Simulation summary

compound; space group; case; functional; mean electron mass [m_e]
Ga3Al4As6Sb; Imm2; -; r2SCAN; 0.12
ordered Y3Sc0.5In0.5N4; #12; -; PBEsol; 0.26
GaBiO3; #99; -; LDA; 0.35
SO3; P21/c; -; optB88-vdW; 1.33
Ga3AlSe3S; P3m1; -; r²SCAN+D3(BJ); 0.56
Pb2Bi2O7; #227; -; TM; 1.99
HfAlScMgO6; #146; on the lattice of MgAlGaHfO6; EV93; 2.06
Ba2BiBr; R-3m; -; PBEsol; 0.36
AuLi3I4; #38; on the lattice of Li3AgI4; r2SCAN; 0.27
MgPbSrH6; #156; -; HSEsol; 0.30
NaSbO3; #63; -1% uniaxial strain along [010]; r2SCAN; 0.44
NbScPbBaO6; #146; -; r2SCAN; 0.88